SiO₂(101) (α-cristobalite, single SiOH: 4.9 nm⁻²), O atom (in GeH3O3; bonded to 2 O) of the adsorbed product of the step O-GeH3* + O3 → O-GeH2(OOOH)* (earlier: Ge2H6 binds at O-H and loses GeH3 as GeH4; GeH3 = germyl), adsorbed at an areal density of 0.61/nm² | r2SCAN+rVV10 (remark: the product may have lower forms) | minimum bond distance r_min(O–O): 1.43 angstrom | max. O-O bond distance: 1.45 angstrom | Δz above the uppermost heavy atom of the adsorbate-free surface: 2.5 angstrom